Within r2SCAN+rVV10, from the optical spectrum, Th₄As₅S₃ (space group P4mm, #99) is found to have a plasma energy of the free electrons of 5.12 eV.
Ga4Hf4N4S3 (space group P-3m1) was studied in r2SCAN+rVV10, from the optical spectrum, where its plasma energy of the free electrons equals 3.72 eV.
Within PBEsol, from the optical spectrum, LaNiO3 (space group R-3c) (wavelength: 555, thickness: 200) is found to have a plasma energy of the free electrons of 3.63 eV.
SrY₅P₂S₄ (space group P6₃/mmc, #194) was studied in r2SCAN, from the optical spectrum, where its plasma energy of the free electrons equals 4.02 eV.
Within r2SCAN, from the optical spectrum, Hf2CI2 (space group P-3m1) is found to have a plasma energy of the free electrons of 1.77 eV.
chromium dioxide (CrO₂) (space group I4/m, #87) was studied in r2SCAN, from the optical spectrum, where its plasma energy of the free electrons equals 1.26 eV. As measured, CrO2 (rutile, P42/mnm) has a plasma energy of 2 eV (film, approximate, decoupled (unscreened) plasma energy, optical reflectivity).
Sr₄TiNb₃O₁₂ (space group P4/mmm, #123) was studied in r2SCAN, from the optical spectrum, where its plasma energy of the free electrons equals 4.07 eV.
Within r2SCAN+rVV10, from the optical spectrum, Th₂SCl₂ (space group R3̄m, #166) is found to have a plasma energy of the free electrons of 3.66 eV.